We ran PBEsol at r²SCAN's lattice on the complex formed by a F-on-O substitution and a Si-on-Y substitution in cubic Y2O3 (C1-symmetric defect with net charge 0) and found that its mean distance from Si to 3 O neighbours (for the defect's Si) is 1.718 Å and its mean distance from F to 2 Y neighbours (for the defect's F) is 2.264 Å.

We ran HSE06 at r²SCAN's lattice on the complex formed by a Si-on-Hf substitution and an O self-interstitial in HfO2 (hafnium oxide) (Pca21) (defect charge +2, O site with CN = 3, C1 point symmetry) and found that its mean distance from Si to 3 O neighbours (for the defect's Si) is 1.670 Å, its bond length O-O (the 2nd shortest at the defect) is 1.444 Å and its bond length O-O (the shortest at the defect) is 1.429 Å.

We ran r²SCAN on N on O's site next to Si on Al's site in rhombohedral LaAlO3 (R-3c) (charge +4, C1 symmetry) and found that its mean distance from Si to 3 O neighbours (for the defect's Si) is 1.602 Å, its mean distance from N to 2 O neighbours (for the defect's N) is 1.458 Å and its net spin moment is 0 μB.

We ran PBEsol at r²SCAN's lattice on N on O's site next to Si on In's site in bixbyite In2O3 (Ia-3) (charge +4, C1 symmetry) (remark: the defect has a further local mode, which wasn't calculated) and found that its mean distance from Si to 3 O neighbours (for the defect's Si) is 1.643 Å and its mean distance from N to 2 O neighbours (for the defect's N) is 1.453 Å.